Formula, Symmetry, Case, Theory, Remark, Result
Ni3CoGe2, "P4mm, No. 99", -, r2SCAN, -, density of electronic states g(E) within roughly 0.2 eV on either side of the Fermi level 0.625 states/eV per atom
CaLi2PH, "Cmcm, No. 63", lattice fixed to that of Li2SrPH, GW (G₀W₀@HSE06), -, calculated energy band gap 2.48 eV
V6C3P, R3, -, SCAN, -, calculated energy band gap 0.00 eV
ZrTa3Pt2Ge4, P1, P1 order with 50% unlike pairs, PBEsol, -, density of electronic states g(E) within roughly 0.4 eV on either side of the Fermi level 0.428 states/eV per atom; energy relative to the Cm ordering -2.565 meV/atom
Ru3Ca2O8, "C2/m, No. 12", -, MACE-MPA-0 (machine-learned potential), -, isotropic shear modulus μ (Hill approximation) 35.69 GPa; isotropic Young's modulus in the Voigt–Reuss–Hill (VRH) scheme 97.09 GPa; Poisson's ratio (Hill) 0.360; longitudinal wave velocity of the polycrystalline aggregate 5.660 km/s; polycrystalline transverse sound velocity 2.646 km/s; Debye temperature from elastic constants 379.0 K
Rb2TeCl4Br2, I4/mmm, +0.8% uniaxial strain along [110], TASK, -, calculated energy band gap 3.10 eV
FeCo2InN, P4/mmm, -, PBEsol, -, volume per atom 11.0 A^3/atom
ScTe3, "Cmcm, No. 63", -, PET-OMat-S (machine-learned potential), doubtful: it includes the strain energy of another functional's geometry, ΔHf -0.69 eV per atom
NiPtIr2, "I-4m2, No. 119", -, vdW-DF2, doubtful: it includes the strain energy of another functional's geometry, ΔHf 0.16 eV per atom
Bi5As4Te, Immm, at 1 GPa, mBEEF, -, density of electronic states g(E) within roughly 0.2 eV on either side of the Fermi level 0.356 states/eV per atom
Hf4N, Cmce, at 7.5 GPa, MACE-MPA-0 (machine-learned potential), -, volume per atom 17.7 A^3/atom
BiFeCa2O6, "C2/m, No. 12", -, HSE06, not the ground state; doubtful, calculated energy band gap 1.27 eV